DFT results

| Compound | Space group | Case | Theory | Remark | Distance between the Ru-Ru neighbours that the load stretches most (at 14% shear strain) [Å] | Distance between the Ru-Ru neighbours that the load stretches most (at 17.5% shear strain) [Å] | Distance between the Ru-Ru neighbours that the load stretches most (at 19.2% shear strain) [Å] | Distance between the Ru-Ru neighbours that the load stretches most (at 21% shear strain) [Å] |
|---|---|---|---|---|---|---|---|---|
| Ru | P6$_3$/mmc | (11$\bar{2}$0)[0001] shear loading, all other σ$_{ij}$ = 0 | DFT (r2SCAN) | past the first instability in r2SCAN | 2.837 | 2.903 | 2.940 | 2.981 |